## InCsF2Cl2 (space group P4/mmm)
PBEsol results
directional harmonic mean hole mass ⟨1/mh*⟩⁻¹: 0.858 m_0
G_Hill: 20.11 GPa
isotropic Young's modulus in the Voigt–Reuss–Hill (VRH) scheme: 51.56 GPa
single-crystal elastic constant C11: 102.2 GPa
single-crystal elastic constant C12: 13.90 GPa

## ZnCa4 (space group I4/mmm)
PBEsol results
volume: 33.5 Å³/atom